When the (100) surface of Cd3ZnTe4 (P-43m) (ending in half a plane of Cd over 2 Te, from the bulk band edges) is calculated with r2SCAN+rVV10, the ionization potential is 5.26 eV.

We ran hybrid DFT (HSE06) on Cl10 K4 O1 Ru2(101) (I4/mmm) (half a layer of K termination above 2 Cl, from the bulk band edges) and found that its ionization potential is 6.41 eV.

We ran DFT (r2SCAN) on O6 Sr2 Te1 Zn1(110) (C2/m) (half a layer of Zn termination above O, from the bulk band edges) and found that its ionization potential is 5.45 eV.

When C5H9CdClN2S3 (010) (P-1, no. 2) (top layer S, then C, H, H and H, from the bulk band edges) is calculated with r2SCAN+rVV10, the ionization potential is 6.88 eV.